Computed values

formula, space group, theory, result
U3N5, "P6_3/mmc, no. 194", r2SCAN meta-GGA, mass density 12.21 g/cm^3; energy relative to the most stable decomposition products 133 meV/atom; cohesive energy per atom 6.57 eV per atom; Fermi-level density of states 0.31 per eV per atom
HfGe2N4, P2/m, r2SCAN meta-GGA, mean atomic volume 12.2 Å³/atom
Re2RuZn2P3, "Cm, no. 8", r2SCAN+rVV10, magnetic moment 0.00 μB/atom
Nb15Al3Sn2(2-1-13) surface, "R-3, no. 148", r2SCAN meta-GGA, surface energy 2.17 J m⁻²